DFT results

TlLi2I2Br (P-4m2, No. 115) / r2SCAN shifted to the HSE06 gap + spin-orbit coupling / refractive index for 589 nm light polarised normal to the c axis 2.18 / refractive index at 589 nm for light polarized along c 2.15
YLa5N6 (C2/m, No. 12) / r2SCAN shifted to the HSE06 gap / index of refraction at 589 nm along a principal axis tilted 34° from a 2.67 / refractive index along the b axis at 589 nm 2.72 / principal index of refraction at λ = 589 nm with vibration direction 54° from c 2.73
PdNiKBr6 (C2, No. 5) / r2SCAN+U+rVV10 shifted to the HSE06 gap / principal index of refraction at λ = 589 nm with vibration direction 11° from c 2.26 / index of refraction at 589 nm along a principal axis tilted 13° from a 2.51 / refractive index along the b axis at 589 nm 2.74
FeTeS (Pmn21) / r2SCAN shifted to the HSE06 gap / RI at 589 nm (along a) 4.57 / refractive index along the b axis at 589 nm 5.02 / refractive index at 589 nm for light polarized along c 5.31
Sn2AgNa3O6 (C2/m, No. 12) / r2SCAN shifted to the HSE06 gap / n(589 nm, E ⊥ ab) 1.86 / refractive index along the b axis at 589 nm 1.94 / RI at 589 nm (along a) 1.94
Zn2YLaAs2O2 (P4mm, No. 99) / r2SCAN shifted to the HSE06 gap / refractive index for 589 nm light polarised normal to the c axis 3.39 / refractive index at 589 nm for light polarized along c 3.09
CaMgCrO4F (C2/c) / r2SCAN+U shifted to the HSE06 gap / n(589 nm, E ⊥ ab) 1.89 / RI at 589 nm (along a) 1.93 / refractive index along the b axis at 589 nm 1.96
Sc2K2As2O (I4/mmm, No. 139) / r2SCAN shifted to the HSE06 gap / refractive index for 589 nm light polarised normal to the c axis 2.94 / refractive index at 589 nm for light polarized along c 3.11
Er2(C2O4)(HPO3)2·4H2O (P-1) / r2SCAN shifted to the HSE06 gap / refractive index n at 46° from [010] (λ = 589 nm) 1.56 / refractive index n at 44° from [010] (λ = 589 nm) 1.62 / principal index of refraction at λ = 589 nm with vibration direction 34° from c 1.67
EuRbCs2Cl6 (R-3m, No. 166) / r2SCAN+rVV10 shifted to the HSE06 gap / refractive index for 589 nm light polarised normal to the c axis 1.60 / refractive index at 589 nm for light polarized along c 1.59
Sn(SO4)2·2H2O (P2_1/c, No. 14) / r2SCAN+rVV10 shifted to the HSE06 gap / principal index of refraction at λ = 589 nm with vibration direction 31° from c 1.62 / refractive index along the b axis at 589 nm 1.64 / index of refraction at 589 nm along a principal axis tilted 48° from a 1.65
ZrS2 (zirconium disulfide) (P6_3mc, No. 186) / r2SCAN+rVV10 shifted to the HSE06 gap / refractive index for 589 nm light polarised normal to the c axis 3.42 / refractive index at 589 nm for light polarized along c 2.78; vs experiment: ZrS2 (P-3m1): refractive index = 3.14 (in the basal plane), refractive index = 1.74 (along c)